{"compound": "Ge1 Hf2 N1", "space_group": "P6₃/mmc", "system": "(0001) in-plane biaxial strain of -2.4%", "method": "SevenNet-l3i5 (machine-learned potential)", "energy relative to the unstrained cell [meV/atom]": 12.86, "mean in-plane stress, positive in tension [GPa]": -5.848}
{"compound": "La-Pd-Zn-Ga compound LaPdZnGa₂", "space_group": "I-4m2", "method": "HSE06", "calculated band gap [eV]": 0.00}
{"compound": "Cu3Au-type VPt₃", "measured": "saturation moment per atom = 0.0253 μB (Cu3Au type, atomically ordered)", "method": "LDA", "remark": "doubtful", "magnetic moment [μB/atom]": 0.31}
{"compound": "Ir-Co compound Ir₅Co", "space_group": "P4/mmm", "method": "PBEsol", "transverse speed of sound in a polycrystal [km/s]": 3.287, "elastic Debye temperature [K]": 456.1}
{"compound": "Ge3 Pb1 Si2", "space_group": "P3m1", "system": "with the lattice vectors of SnSi₂Ge₃", "method": "HISS+SOC", "density of states within about 0.4 eV of the Fermi level [states/eV per atom]": 0.097}
{"compound": "Hg2 Mg1 Se1 Te3 Zn1", "space_group": "Cm", "method": "r2SCAN", "calculated band gap [eV]": 0.41}
{"compound": "Cs2VOF5", "space_group": "I4mm", "method": "PBEsol", "static dielectric constant": 7.1}
{"compound": "yttrium tantalum nitride YTaN₂", "space_group": "R-3m", "method": "PET-OMAD-S (machine-learned potential)", "remark": "without LO-TO splitting", "highest zone-center phonon [cm-1]": 543}
{"compound": "Ta-Fe compound Ta₅Fe", "space_group": "P4/mmm", "system": "(100) in-plane biaxial strain of -2.4%", "method": "r2SCAN", "remark": "without LO-TO splitting", "highest zone-center phonon [cm-1]": 238}
{"compound": "Ca1 Mg2 N1 P1", "space_group": "P4/mmm", "method": "SCAN+rVV10", "calculated band gap [eV]": 0.59}
{"compound": "tetragonal silver gallium disulfide", "method": "MACE-MPA-0 (machine-learned potential)", "lowest optical phonon at the zone centre (negative if imaginary) [cm⁻¹]": 42.01}
{"compound": "Al1 Ge1 N2 Ti4", "space_group": "P-6m2", "method": "PBEsol", "elastic constant C33 [GPa]": 312.6, "elastic constant C44 [GPa]": 135.8, "Poisson's ratio (Hill average)": 0.232, "longitudinal speed of sound in a polycrystal [km/s]": 7.887, "transverse speed of sound in a polycrystal [km/s]": 4.658, "elastic Debye temperature [K]": 659.2}
{"compound": "strontium magnesium copper silicide SrMgCu₂Si₂", "space_group": "P-3m1", "method": "r2SCAN", "density of states within about 0.2 eV of the Fermi level [states/eV per atom]": 0.388}
{"compound": "zinc-blende ZnS", "system": "+2% strain along [001], no Poisson relaxation", "measured": "unstrained ZnS (cubic (-43m), F-43m): static permittivity = 8.37", "method": "PBEsol", "static dielectric constant": 9.2}
{"compound": "H1 I2 Pr1", "space_group": "P6₃/mmc", "method": "rVV10+SOC", "magnetic moment [μB/atom]": 0.50}
{"compound": "LuScO2S", "space_group": "P4mm", "method": "r2SCAN", "formation energy [eV/atom]": -3.35}
{"compound": "lanthanum yttrium indium nitride La₂YInN", "space_group": "P4/mmm", "method": "LDA", "volume [Å³/atom]": 24.0}
{"compound": "Ge3 Pb1 Sn2 Te6", "space_group": "P1", "method": "HSE06", "remark": "doubtful", "electron effective mass [m_e]": 0.20}
{"compound": "indium gallium nitride InGa₅N₆", "space_group": "P3m1", "method": "r2SCAN", "density [g/cm³]": 6.293, "mean distance to the nearest neighbour [Å]": 1.957, "lattice constant a [Å]": 3.238, "lattice constant c [Å]": 15.91, "mean distance from the N site to its 4 nearest neighbours [Å]": 1.986}
{"compound": "hafnium titanium telluride HfTi₂Te₆", "space_group": "P-31m", "method": "MS-B86bl", "density of states within about 0.2 eV of the Fermi level [states/eV per atom]": 0.409}
{"compound": "Pt3 S2 Se2 Te2", "space_group": "P3m1", "method": "BEEF-vdW", "volume [Å³/atom]": 23.1}
{"compound": "strontium iron carbide SrFe₂C₂", "space_group": "I4/mmm", "method": "r2SCAN", "density of states within about 0.2 eV of the Fermi level [states/eV per atom]": 0.549}
{"compound": "Ta2CoRu5", "space_group": "I4/mmm", "system": "at 6 GPa", "method": "PBEsol", "lowest optical phonon at the zone centre (negative if imaginary) [cm⁻¹]": 70.30}
{"compound": "Ta-W-Ti compound Ta₂WTi", "space_group": "F-43m", "method": "TPSS", "volume [Å³/atom]": 16.9}
{"compound": "gallium aluminum antimonide GaAlSb₂", "space_group": "Pmm2", "method": "MGGAC", "hole mass (harmonic mean over directions) [m_e]": 0.208}
{"compound": "BC8 elemental silicon", "system": "(110) in-plane biaxial strain of +1.5%", "method": "SCC-DFTB (tight binding)", "lowest optical phonon at the zone centre (negative if imaginary) [cm⁻¹]": 171.7}
{"compound": "As1 O6 Sb1 Sc2", "space_group": "R3m", "system": "(10-10) in-plane biaxial strain of +0.8%", "method": "HSE06", "volume [Å³/atom]": 14.8}
{"compound": "Ge1 Si3 Ti2", "space_group": "P4/mmm", "system": "with the lattice vectors of W₂GeSi₃", "method": "BEEF-vdW", "density of states within about 0.4 eV of the Fermi level [states/eV per atom]": 0.872}
{"compound": "Ca-Zn compound CaZn", "space_group": "Pm-3m", "method": "AM05", "volume [Å³/atom]": 23.9}
{"compound": "Al6As5Sb", "space_group": "P-4m2", "method": "r2SCAN", "lowest optical phonon at the zone centre (negative if imaginary) [cm⁻¹]": 59.11, "mean lattice thermal conductivity at 300 K [W/(m K)]": 48.37, "lattice thermal conductivity across the c axis at 300 K [W/(m K)]": 56.94, "mean lattice thermal conductivity at 300 K with a single isotope of each element [W/(m K)]": 48.85}
{"compound": "Y2In2GaN5", "space_group": "R-3m", "system": "-2.25% biaxial strain in the (10-10) plane, other dimensions held", "method": "GW (G0W0 from HSE06)", "calculated smallest direct gap [eV]": 2.758}
{"compound": "ScTaO4", "space_group": "I-4m2", "system": "-2.25% uniaxial strain along [001]", "method": "DD-RSH-CAM", "calculated smallest direct gap [eV]": 5.484}